| Compound | Symmetry | System | Theory | Remark | Net spin moment of the cell [μB] | Largest spin moment on one atom [μB] |
|---|---|---|---|---|---|---|
| Cs5F4Cl | C2/m | neutral H interstitial, 30-atom cell | DFT (LDA) | doubtful | 0.000 | 0.000 |